DFT results

GGA-PBE gives ordered LiCl0.75Br0.25 (R-3m, No. 166) a volume per atom of 18.0 A^3/atom. PBE+D3(BJ) gives a Cl atom occupying a S lattice site (site 1 of 3) in ordered Bi2S1.5Te1.5 (Cm, No. 8) (1/9 substitution) a substitution energy E_sub of -0.13 eV. LDA predicts that a (111)-oriented surface of vacancy-ordered double perovskite rubidium hexachlorotitanate(IV) (5.7 Å thick) has a calculated minimum direct energy gap of 2.200 eV. PBE0@PBE gives a sheet of AlGa7Te4Se4 a calculated band gap E_g of 2.64 eV.